Simulation summary

revPBE run on NbSe2, free-standing 2D crystal finished: vacuum work function = 5.4 eV
r²SCAN run on TiSnS2Se2, sheet (remark: doubtful) finished: vacuum work function = 6.0 eV
r²SCAN run on WNbTe4, free-standing 2D crystal, strained +2% along both in-plane axes finished: vacuum work function = 5.1 eV
GGA-PBE run on Sn2NbSSe5, free-standing 2D crystal, strained -2% along both in-plane axes (remark: doubtful) finished: vacuum work function = 5.3 eV
GGA-PBEsol run on ZrTiTe4, sheet finished: vacuum work function = 4.9 eV
GGA-PBE run on WSSe, free-standing 2D crystal (remark: doubtful) finished: vacuum work function = 4.8 eV
GGA-PBE run on Nb2Se2STe, free-standing 2D crystal, uniaxial strain of +2% in the sheet plane, transverse to the shortest primitive vector, no Poisson relaxation (remark: doubtful) finished: vacuum work function = 5.3 eV
r²SCAN run on Nb2PdS3Se3, free-standing 2D crystal, strained +4.8% along both in-plane axes (remark: doubtful) finished: vacuum work function = 5.6 eV
GGA-PBE run on VAsBr, sheet (remark: doubtful) finished: vacuum work function = 4.1 eV
r²SCAN run on Nb2MoReSeS7, sheet (remark: doubtful) finished: vacuum work function = 5.6 eV
GGA-PBE run on BiCoSbTe4, free-standing 2D crystal (remark: doubtful) finished: vacuum work function = 4.1 eV
DFT-LDA run on SnIn2Se2Te2, sheet (remark: doubtful) finished: vacuum work function = 5.4 eV
r²SCAN run on NbSSe, free-standing 2D crystal, using the MoSSe cell parameters (remark: doubtful) finished: vacuum work function = 5.6 eV
GGA-PBEsol run on Ga2Se2Te, sheet, on the lattice of Sb2Se2Te (remark: doubtful) finished: vacuum work function = 5.5 eV
GGA-PBE run on TaS2, free-standing 2D crystal, strained +2% along both in-plane axes finished: vacuum work function = 6.0 eV
HSEsol run on LaNdI4, free-standing 2D crystal (remark: doubtful: this k-mesh is coarse for a metal) finished: vacuum work function = 3.9 eV
GGA-PBEsol run on VSn2S6, sheet, +2% biaxial strain in its plane finished: vacuum work function = 6.1 eV
GGA-PBE run on Nb2ZrHfSe8, free-standing 2D crystal finished: vacuum work function = 5.0 eV
r2SCAN+rVV10 run on MoNbS3Se, free-standing 2D crystal, +1.5% uniaxial strain along the shortest lattice vector, other dimensions fixed (remark: doubtful) finished: vacuum work function = 6.2 eV
GGA-PBEsol run on ReWSSe3, free-standing 2D crystal (remark: doubtful) finished: vacuum work function = 4.1 eV
AM05 run on HfTiSe2Te2, sheet, on the lattice of HfZrSe2Te2 finished: vacuum work function = 4.9 eV
RPBE run on SnHfSe2Te2, free-standing 2D crystal, strained +3% along both in-plane axes (remark: doubtful) finished: vacuum work function = 5.6 eV
HSE run on SnTeSe, free-standing 2D crystal, using the WTeSe cell parameters (remark: doubtful: this k-mesh is coarse for a metal) finished: vacuum work function = 4.6 eV
r²SCAN run on NbS2, free-standing 2D crystal finished: vacuum work function = 6.2 eV
r²SCAN run on ReMoS4, free-standing 2D crystal finished: vacuum work function = 4.7 eV
GGA-PBE run on HfSeTe, sheet finished: vacuum work function = 4.7 eV
r²SCAN run on TaWS2Se2, sheet, +1.6% uniaxial strain in its plane, at right angles to a shortest lattice vector (remark: doubtful) finished: vacuum work function = 5.7 eV
WC run on SnNbSe4, free-standing 2D crystal, using the NbSnS4 cell parameters finished: vacuum work function = 5.2 eV
GGA-PBE run on PdBr2, free-standing 2D crystal finished: vacuum work function = 5.5 eV
GGA-PBEsol run on TaSe2, free-standing 2D crystal, uniaxial strain of -1.5% parallel to the shortest primitive vector finished: vacuum work function = 5.4 eV
GGA-PBEsol run on CdC12, free-standing 2D crystal finished: vacuum work function = 4.3 eV
TPSS run on SnHfSe2S2, free-standing 2D crystal, uniaxial strain of +1.6% in the sheet plane, transverse to the shortest primitive vector, no Poisson relaxation (remark: doubtful) finished: vacuum work function = 6.1 eV